PET-OMat-S (machine-learned potential) run on LuSc3B8 in P6/mmm finished: Debye temperature ΘD from the average sound velocity = 886.9 K